Computed values

Formula, Space group, observed, Theory, Result
Pb2TiTcO6, No. 148, -, r²SCAN, mass per unit volume 8.78 g/cc; energy relative to competing phases 11 meV atom⁻¹; cohesive energy of the solid 5.37 eV per atom
FeAlF5, No. 71, -, r²SCAN+U, mass per unit volume 3.57 g/cc; energy relative to competing phases 15 meV atom⁻¹
rhombohedral BiFeO3, R3c, "density = 8.39 g/cm³ (polycrystal, X-ray)", GGA-PBE, mass per unit volume 8.12 g/cc; energy relative to competing phases 22 meV atom⁻¹; cohesive energy of the solid 4.58 eV per atom
Cs2GdInSe4, No. 121, -, r²SCAN+rVV10, mass per unit volume 5.28 g/cc; energy relative to competing phases 130 meV atom⁻¹; cohesive energy of the solid 3.87 eV per atom